| formula | space group | case | method | near-Fermi-level density of states (DOS, window half-width ≈ 0.2 eV) [states/eV per atom] |
|---|---|---|---|---|
| MoWTa3 | C2/m | (100) facet, 13.1 Å thick film | r²SCAN | 0.925 |
| NiMo4Ta5 | P4/mmm | - | vdW-DF-cx | 0.801 |